Within harmonic transition-state theory on r2SCAN+rVV10//rev-vdW-DF2, the reaction SiHN(C(CH3)(NCH3))(CH3)* → Me-amd* + SiH* on Si-terminated IrSi(011) (axes b < a < c) (Me-amd: N,N'-dimethylacetamidinate) (remark: the same calculation in rev-vdW-DF2 missed its lab check on barriers; the saddle has no imaginary mode on a rigid slab) is found to have a log10(kf/s⁻¹) at 200 °C of 3.0, a log10(kf/s⁻¹) at 300 °C of 4.6, a log10(kf/s⁻¹) at 400 °C of 5.7 and a log10(k_rev/s⁻¹) at 300 °C, per site at unit coverages of 8.1. polar orthorhombic (Pca21) Hf0.5Zr0.5O2 with Ca on 3.12% of the cation sites and compensating vacancies on 1.56% of the O sites ((001)-oriented film, ε = -1% (biaxial), one Zr16Hf15CaO63 special quasirandom structure, monodomain, x1 along the long cell axis, x3 along P referenced to fluorite) was studied in DFT (PBEsol) (remark: not checked against measurements), where its piezoelectric modulus e33 equals -1.00 C m⁻², its piezoelectric modulus e31 equals -0.81 C m⁻², its piezoelectric modulus e32 equals -1.54 C m⁻², its piezoelectric modulus e15 equals -0.08 C m⁻² and its piezoelectric modulus e24 equals 0.75 C m⁻². A Zn atom (bonded to 4 O; 2.27 Å from the defect) at an O vacancy (charge +2; the missing O was bonded to 1 In and 2 Zn; nearest metals Zn at 1.9 Å, Zn at 2.3 Å, In at 2.4 Å, Zn at 3.3 Å and In at 3.3 Å) in melt-quenched amorphous InGaZnO4 (quench rate 270 K/ps) was studied in HSE06 on r2SCAN geometries (remark: such values missed their lab check; a learned potential made the glass), where its zinc-67 quadrupolar coupling C_Q equals -43.8 MHz. Within LDA on r2SCAN+rVV10 geometries, the 180° polarization domain wall on the (010) plane of orthorhombic HfO2 (space group No. 29, Pca2_1) (under +1% biaxial strain in the plane perpendicular to the polar axis, tetragonal pattern retained, polar layers displaced by ½ unit cell) (remark: not checked against measurements) is found to have a DW energy of 389.7 mJ/m² and a barrier for rigid one-step wall motion, O staying in its cation tetrahedron of 69.0 mJ/m². Ni2ScSi2 (I4/mmm, tetragonal) (DFT-r2SCAN optimised crystal structure) was studied in r2SCAN + Boltzmann transport with a constant mean free path (remark: this method missed its lab check), where its low-field ordinary Hall constant at 295 K for a field applied along the a direction (positive if hole-like) equals 1.04 ×10⁻¹⁰ m³/C, its ordinary part of the weak-field Hall coefficient at 295 K for H//c (RH < 0 if electron-like) equals -0.159 ×10⁻¹⁰ m³/C and its direction-averaged initial slope dρ_H/dB of the ordinary Hall resistivity at 295 K (negative if electron-like) equals 0.640 ×10⁻¹⁰ m³/C. Within hybrid DFT (HSE06), a Si vacancy near the interface of SiO2 on 4H-SiC(11-20) (in 4H-SiC, d = 3.8 Å from interface 2, site CN = 4 (C)) (remark: one site in one model; one charge is only metastable; this method missed its lab check) is found to have an E(-3/-4) − EV in terms of the 4H-SiC valence band edge of 3.37 eV, an EC − ε(-3/-4) of 4H-SiC of -0.23 eV, a (-3/-4) charge transition level above the VBM of amorphous SiO2 of 5.49 eV and an EC − Et (-3/-4, a-SiO2) of 1.99 eV. The point defect C_Si in β-silicon nitride (P63/m, hexagonal) (charge -1, spin 1/2, about C1 symmetry, nucleus: Si with 4 N at 1.72 to 1.74 Å, 2.52 Å from the atom with the most spin) was studied in DD-PBE0 on HSE06 geometries (remark: this charge is never the stable one; the isotropic part lacks core polarization), where its Si-29 contact hyperfine constant equals -62.7 MHz and its ²⁹Si anisotropic hyperfine parameter b (with A∥ = a + 2b) equals -3.49 MHz. Within DFT (r2SCAN), a Ga atom (bonded to 4 O; 3.98 Å from the defect) at an O vacancy (charge 0; the missing O was bonded to 3 Ga; nearest metals Ga at 1.6 Å, Ga at 1.7 Å, Ga at 2.4 Å, Ga at 2.8 Å and Zn at 3.1 Å) in amorphous ternary oxide containing gallium and zinc in a mole ratio of 2 to 1 (remark: not checked against measurements; a learned potential made the glass; includes a lasting rearrangement of the glass; with the core hole its sign may differ) is found to have a Ga 1s binding energy shift in the initial-state approximation, relative to the Ga mean in the pristine film of -0.63 eV and an initial-state chemical shift of the Ga 1s XPS binding energy from the same atom's defect-free value of -0.11 eV. the loss of one O atom from adsorbed CH3C(O)CHC(CH2)O to the Mo(321) surface, leaving CH3CCHC(CH2)O* and O* was studied in harmonic transition-state theory on optB88-vdW//rev-vdW-DF2 (remark: the same calculation in rev-vdW-DF2 missed its lab check on barriers), where its log10(kf/s⁻¹) at 200 °C equals 6.2, its log10(kf/s⁻¹) at 300 °C equals 7.4, its log10(kf/s⁻¹) at 400 °C equals 8.2 and its log10(k_rev/s⁻¹) at 300 °C, per site at unit coverages equals -4.0. the third transition state in the aqueous cleavage of the Ge-O bond of Ge(OH)3-OH by HF2⁻ (3 further explicit waters, etchant at 1 mol/L, associative path; at this point: Ge-O breaks) was studied in ωB97M-V/SMD//B3LYP-D4, where its Wiberg index of the scissile Ge–O bond to the leaving group equals 0.09, its q_IAO(central Ge) equals 1.80 e and its leaving O atom charge (IAO) equals -0.81 e. the reaction Rh(Me-amd)(CO)2* → Rh(CO)2* + Me-amd* on Al/Rh-terminated RhAl(110) (Me-amd: N,N'-dimethylacetamidinate) was studied in rev-vdW-DF2 (remark: this method missed its lab check), where its activation energy (Ea) relative to the adsorbed reactant state equals 0.07 eV and its Ea,app (from the gas-phase reactant) equals -2.95 eV. gas-phase dissociative attachment (e + AlH2(CF3) → CF3⁻ + AlH2) was studied in PBE0-D3(BJ)//ωB97X-D3(BJ) (remark: not checked against measurements), where its 0 K thermochemical threshold energy equals 1.66 eV. Within DD-PBE0 on HSE06 geometries, the C_N-V_O associate in Si2N2O (disilicon dinitride oxide) (Cmc21, orthorhombic) (charge +2, spin 1/2, about C1 symmetry, nucleus: O with 2 Si at 1.61 to 1.63 Å, 2.77 Å from the atom with the most spin) is found to have an isotropic ¹⁷O HFCC of -19.0 MHz, a ¹⁷O anisotropic hfi parameter (A∥ − a)/2 of -3.16 MHz, a CQ(¹⁷O) of -5.16 MHz and a ∫(ρ↑ − ρ↓) dV over the atom's Voronoi cell of 0.021 electrons. acac ligand loss from Al(acac)* to give Al* + acac* on Ir(111) (acac: acetylacetonate) was studied in harmonic transition-state theory on optB88-vdW//rev-vdW-DF2 (remark: the same calculation in rev-vdW-DF2 missed its lab check on barriers; DFT didn't follow the whole path), where its log10(kf/s⁻¹) at 200 °C equals -11.0, its log10(kf/s⁻¹) at 300 °C equals -7.2, its log10(kf/s⁻¹) at 400 °C equals -4.4 and its log10(k_rev/s⁻¹) at 300 °C, per site at unit coverages equals 8.9. Within HSE06 on r2SCAN geometries, crystalline Si3Ge (P-4m2) with 7.5×10²⁰ cm⁻³ of Sb impurities at 6.25% Ge-site occupancy (ordered alloy phase, periodic dopants in the neutral charge state, undoped r2SCAN lattice vectors, spin-orbit effects omitted) (remark: this method missed its lab check) is found to have a calculated Δ(EC − EV) of the pristine host with the same density n of jellium-compensated electrons of -0.038 eV. the loss of one O atom from adsorbed O3 to the Rh(211) surface, leaving O2* and O* was studied in optB88-vdW//rev-vdW-DF2 (remark: the same calculation in rev-vdW-DF2 missed its lab check; it probably has a faster way to split; no saddle, as the path falls straight to the products), where its Ea along the proposed path (from the adsorbed reactant) equals 0.03 eV and its barrier along the proposed path, relative to the gas-phase reactant equals -3.09 eV.